According to r2SCAN+D3(BJ), triclinic C₂H₆N₁₀S₂ (P-1, no. 2) has a volume of 10.4 Å³/atom.
According to GFN1-xTB (tight binding), AgCuAuI2Br2 (Ama2) has a volume of 31.9 Å³/atom.
According to PET-OMat-S (machine-learned potential), rhombohedral Hf2 N2 Zr1 (R3m, no. 160) (at a pressure of 2.5 GPa) has a volume of 14.0 Å³/atom.
At the PET-MAD-S 1.6 (machine-learned potential) level, rhombohedral Ni3 O7 Zn1 (R-3, no. 148) (biaxial ε∥ = -1%, (0001) plane) shows a volume of 9.9 Å³/atom.